DFT results

* monoclinic Pt4SSe4Te3 (Pm), neutral Pt vacancy (site 3 of 4), vs. pure elements, 24 atoms/cell: HSE06 (remark: doubtful: it includes the strain energy of another functional's geometry) defect formation energy 3.1 eV
* hexagonal zirconium gold tin carbide Zr4AuSnC2 (P-6m2), neutral Zr vacancy (site 2 of 2), vs. pure elements, 32 atoms/cell: HSE06 (remark: doubtful: it includes the strain energy of another functional's geometry) defect formation energy 4.5 eV
* tetragonal AlInCu2Ni2Ti2 (P-4m2), neutral Ti vacancy (8-fold site), vs. pure elements, 32 atoms/cell: r2SCAN+rVV10 defect formation energy 2.0 eV
* rhombohedral Fe-Co-Ga compound FeCo4Ga3 (R-3m), neutral Fe vacancy, vs. pure elements, 32 atoms/cell: PBEsol defect formation energy 1.8 eV
* HfAuAl (P-6m2), neutral Au vacancy, 36-atom cell, from the pure elements: SCAN+rVV10 (remark: doubtful: it includes the strain energy of another functional's geometry) defect formation energy 3.4 eV
* monoclinic InCaO2Cl (C2/m), neutral In vacancy, vs. pure elements, 30 atoms/cell: PBEsol defect formation energy 8.6 eV
* tetragonal lithium silver iodide LiAg3I4 (I-42m), neutral native I interstitial, vs. pure elements, 32 atoms/cell: PET-MAD-S 1.6 (machine-learned potential) defect formation energy 0.9 eV
* tetragonal Pt-Pd-Cu compound PtPdCu6 (P4/mmm), neutral Pd on the Cu site (next to 8 Cu, 2 Pd and 2 Pt), vs. pure elements, 32 atoms/cell: HSE06 (remark: doubtful: it includes the strain energy of another functional's geometry) defect formation energy 0.2 eV
* rhombohedral GaNi2GeO6 (R3), neutral O vacancy (site 1 of 2), vs. pure elements, 40 atoms/cell: PBEsol defect formation energy 3.3 eV
* tetragonal strontium cobalt ruthenium germanide SrCoRuGe2 (I-4m2), neutral Ge vacancy, vs. pure elements, 25 atoms/cell: PBEsol defect formation energy 3.0 eV
* orthorhombic SiSn (Fmmm), neutral Si vacancy, 32-atom supercell, Sn-rich conditions: r2SCAN+D3(BJ)+SOC (remark: doubtful: it includes the strain energy of another functional's geometry) defect formation energy 1.4 eV
* Mg2Zn5STe6 (R3m), neutral Te vacancy (site 6 of 6), 42-atom cell, from the pure elements: PBEsol defect formation energy 3.1 eV
* monoclinic Pt-Ag compound Pt7Ag5 (C2/m), neutral Ag vacancy (site 3 of 3), 36-atom supercell, Ag-rich conditions: PBEsol defect formation energy 1.1 eV
* tetragonal Sr-Au-Zn-Ga compound SrAu2ZnGa (I-4m2), neutral native Sr interstitial, vs. pure elements, 25 atoms/cell: TM (remark: doubtful: it includes the strain energy of another functional's geometry) defect formation energy 1.4 eV
* Nb2MoCu (P4/mmm), neutral Mo-on-Nb antisite, 32-atom cell, from the pure elements: HSE06 (remark: doubtful: it includes the strain energy of another functional's geometry) defect formation energy 0.6 eV
* tetragonal La-Sc-Zn compound LaSc3Zn4 (P4/mmm), neutral native La interstitial, vs. pure elements, 32 atoms/cell: PET-OMat-S (machine-learned potential) defect formation energy 3.2 eV
* Cd3HgSe3Te (P3m1), neutral Cd vacancy (site 2 of 3), 32-atom cell, from the pure elements: HSE06 (remark: doubtful: it includes the strain energy of another functional's geometry) defect formation energy 3.7 eV
* tetragonal cesium lead fluoride CsPb2F5 (I4/mmm), neutral Pb vacancy, vs. pure elements, 32 atoms/cell: r2SCAN+rVV10 defect formation energy 4.5 eV
* rhombohedral zirconium gallium nitride Zr2GaN (R3m), neutral Zr vacancy (site 1 of 2), vs. pure elements, 28 atoms/cell: r2SCAN+D3(BJ) defect formation energy 3.7 eV
* rhombohedral manganese germanide Mn12Ge5 (R32), neutral Mn on the Ge site (10-fold site), 34-atom supercell, Mn-rich conditions: PET-OMat-S (machine-learned potential) defect formation energy 0.7 eV
* monoclinic silicon ditelluride (C2/c), neutral native Si interstitial, 36-atom supercell, Te-rich conditions: LDA (remark: doubtful: it includes the strain energy of another functional's geometry) defect formation energy 1.0 eV
* Ba2Pt3AuGa4 (P-4m2), neutral Au interstitial, 30-atom cell, from the pure elements: r2SCAN+SOC (remark: doubtful: it includes the strain energy of another functional's geometry) defect formation energy 0.9 eV
* tetragonal gold tin antimonide AuSn3Sb2 (I4/mmm), neutral Sb vacancy, vs. pure elements, 30 atoms/cell: PBEsol defect formation energy 0.5 eV
* Ga4N3P (Pmn21), neutral Li interstitial, 32-atom cell, from the pure elements: HSE06 (remark: doubtful: it includes the strain energy of another functional's geometry) defect formation energy 1.9 eV
* WMoS2Te2 (P-3m1), neutral Te vacancy (site 2 of 2), 48-atom cell, from the pure elements: optB88-vdW (remark: doubtful: it includes the strain energy of another functional's geometry) defect formation energy 1.5 eV
* tetragonal Zn-Al compound ZnAl (P4/nmm), neutral O in an interstitial position, 32-atom supercell, Al-rich conditions: PBEsol (remark: doubtful) defect formation energy -3.6 eV
* tetragonal MoCs2Cl4I2 (I4/mmm), neutral Cs vacancy, vs. pure elements, 36 atoms/cell: PET-OMat-S (machine-learned potential) defect formation energy 3.7 eV
* hexagonal Ti-Cu-Ga compound Ti6CuGa2 (P-62m), neutral Ga vacancy, vs. pure elements, 27 atoms/cell: HSE06 (remark: doubtful: it includes the strain energy of another functional's geometry) defect formation energy 3.1 eV
* monoclinic barium cadmium arsenide Ba2Cd2As3 (C2/m), neutral As vacancy (7-fold site), vs. pure elements, 42 atoms/cell: SOGGA11 (remark: doubtful: it includes the strain energy of another functional's geometry) defect formation energy 2.3 eV
* triclinic Sn4Ge4SeTe7 (P1), neutral Te on the Ge site (site 2 of 4), vs. pure elements, 32 atoms/cell: WC (remark: doubtful: it includes the strain energy of another functional's geometry) defect formation energy 0.8 eV
* trigonal strontium niobium iron oxide Sr3NbFe2O9 (P-3m1), neutral Sr vacancy (site 1 of 2), vs. pure elements, 45 atoms/cell: PBEsol defect formation energy 6.7 eV
* trigonal Sc-Ru-Pt compound Sc3Ru2Pt (P-3m1), neutral Pt vacancy, vs. pure elements, 36 atoms/cell: PBEsol defect formation energy 3.5 eV